beta-Si3N4, substitutional arsenic on the silicon site (AsSi), charge -1, As relaxed off the site, like an interstitial beside a vacancy, no free-carrier scattering, 1e20 defects/cm³; r2SCAN + T-matrix and Boltzmann transport (remark: this method missed its lab check on dopants that give free carriers; the defect's scattering is probably a little low; may not be converged in the phonon mesh; this method makes the pure crystal's conductivity far too high); phonon thermal conductivity normal to the c-axis at 300 K 65.5 W/mK; lattice thermal conductivity along the c axis at 300 K 116 W/mK
AlAu (space group P21/m, No. 11); PBEsol (remark: not checked against measurements); total Fermi surface area, summed over both spins 22.5 Å⁻²; average Fermi velocity 11.3 ×10⁵ m/s; DOS at EF 0.223 states/(eV atom)
the reaction CpH* → (Cp)* + H* on Ru(0001); rev-vdW-DF2 (remark: not checked against measurements); reaction energy relative to isolated adsorbed species, without coadsorbate interactions -0.69 eV
gaseous C2HCl3⁻, doublet, anion of: trichloroethylene; ωB97X-D3(BJ); Hirshfeld spin population on the CH group -0.01; Hirshfeld spin population on the C atom not bonded to H 0.51
anatase TiO2:Sn (1 Sn_Ti per 8 f.u.), (001) film at +2% biaxial strain, space group P2, the ideal anatase cell's axes a ≤ b, single domain at 0 K and fixed strain; PBEsol (remark: the same calculation in r2SCAN+rVV10 missed its lab check; functionals disagree on whether it's polar; the cell is polar, so this may be a frozen ferroelectric's response); lowest principal static dielectric constant 26.7; middle eigenvalue of ε_static 117; static dielectric constant εs (largest principal component) 129
4-atom nickel cluster supported on bare β-Mo2N(001), lowest form found, unreacted with the surface; PBEsol (remark: the same calculation in r2SCAN+rVV10 missed its lab check); binding energy per atom relative to isolated adatoms (positive = bound) 0.13 eV; E_form per atom (vs. bulk metal) 0.46 eV; per-atom atomisation energy of the adsorbed cluster into gas-phase atoms, leaving the clean slab 5.00 eV; energy cost of dividing into two surface-bound clusters with 2 and 2 atoms 1.08 eV
the third transition state in the aqueous cleavage of the Si-O bond of Si(C3H7)(OH)2-OSiH3 (a cluster model of a low-k film or a silane's monolayer) by HF, 3 further explicit waters, etchant at 1 mol/L, associative path; at this point: Si-O breaks; ωB97M-V/SMD//B3LYP-D4; WBI(Si–O_leaving) 0.18; IAO partial charge of the central Si 1.84 e; IAO charge on the leaving O -0.88 e
AlPt (space group P213, No. 198), aluminum-site vacancy (VAl); r2SCAN + defect scattering theory (remark: not checked against measurements; only the initial slope, as a whole at.% may add far less; spin-orbit coupling would change it); residual resistivity per atomic percent in the dilute limit 206 μΩ cm per at.%
layered hexagonal (held flat) Al0.75Sc0.25N with Ge on 12.5% of the cation sites and compensating vacancies on 4.17% of the cation sites, stress-free, one quasi-random Al28Sc12Ge6N48 cell; PBEsol (remark: not checked against measurements); total energy relative to the wurtzite structure 116.4 meV per formula unit
Al0.25Ga0.75N/Si3N4 heterostructure formed on the polar surfaces of Al0.25Ga0.75N, N atom (bonded to 2 Si at 1.73 to 1.78 Å and 1 Ga at 2.01 Å; 2.7 Å from the defect's centre; 1.4 Å into the amorphous Si3N4 from the interface at the metal face (0001) of Al0.25Ga0.75N) at interstitial H (charge -1; 0.9 Å into the amorphous Si3N4 from the interface at the metal face (0001) of Al0.25Ga0.75N) in a stack; HSE06 ΔSCF (remark: atoms' shifts narrowly missed their lab check; one small model of the interface; a bond of the stack has broken); change in the same atom's N 1s binding energy on introducing the defect -1.87 eV
H at the Cu(111)/3C-SiC(111) coincidence interface with Si-terminated SiC, one solute atom per 0.72 nm², matched at 13:9 surface cells, rotated by 13.9°, SiC strained by -1.4% and -1.4%; PBEsol (remark: not checked against measurements; an idealized interface, with no sites tried inside the SiC); ΔE_seg for the lowest-energy segregation site, bulk Cu interstitial reference (negative = attractive) -0.13 eV
wurtzite GaN with Y on 41.7% of the cation sites, stress-free, one quasi-random Ga28Y20N48 cell; LDA (remark: not checked against measurements); lattice parameter a 3.426 Å; cell length c 5.266 Å
a-HfSiO4, reaction Hf-O + HCl → Hf-Cl + H-O of one molecule with one Hf-O bond, at one 1.99 Å bond picked for a low transition state, with the attacked Hf bonded to 5 O, and the leaving O to 1 Si and 1 Hf at an angle of 109° to the bond, in the product; r2SCAN+rVV10 (remark: a learned potential made the glass; other bonds change too; the attacked bond doesn't fully break); Hf–O distance for the scissile bond (attacked to departing atom) 2.22 Å; Hf–Cl_mol distance at the attacked Hf 2.46 Å; Cl–H distance (Cl from the molecule, H the transferred atom) 2.63 Å; distance d(O–H) between the leaving and transferred atoms 0.99 Å
diamond cubic Si (space group Fd-3m, No. 227), iron–boron complex (Fe_{i}–B_{Si}), charge 0, spin 3/2, about C3v symmetry, nucleus: Si with 4 Si at 2.36 to 2.47 Å and 1 Fe at 2.41 Å, 2.41 Å from the atom with the most spin, mean of 3 alike; HSE06 (remark: the isotropic part lacks core polarization); Si-29 contact hyperfine constant -3.96 MHz; ²⁹Si dipolar hyperfine coupling T (A∥ = a_iso + 2T) -1.48 MHz
EtOH adsorbed on fluorinated rutile SnO2(110), with 4.7 terminal F and 4.7 bridging F per nm², coverage 0.78 per nm², intact; r2SCAN+rVV10; surface preparation energy (distortion to the adsorption geometry) 0.92 eV; adsorbate distortion energy 0.07 eV; adsorbate-slab interaction energy, excluding deformation energies -1.95 eV; nonlocal dispersion contribution to the adsorption energy -0.27 eV
the gas-phase dissociative ionization e⁻ + Si(SH)2 → Si(SH) + SH⁺ + 2 e⁻; CCSD(T)//ωB97X-D3(BJ) (remark: not checked against measurements); thermochemical threshold Eth(0 K) 13.86 eV